{"formula": "clean Ir(111)", "case": "surface Ir atom (bonded to 9 Ir, and to Ir of the adsorbate; level with the adsorbate-free surface's top heavy atom; one of 2 alike) beside intact adsorbed (1,3-cyclohexadiene)(methylcyclopentadienyl)iridium, adsorption density 0.98 nm⁻²", "xc": "RPBE ΔSCF on r2SCAN+rVV10 geometries", "remark": "its lab check passed, but had no case like this; partly dissociated, with a bond stretched by over 18%", "core-level Ir 4f7/2 binding energy (from the Fermi level, calibrated to one measured line) [eV]": 60.42, "core-level Ir 4f7/2 binding-energy shift (relative to the substrate's own line) [eV]": -0.39}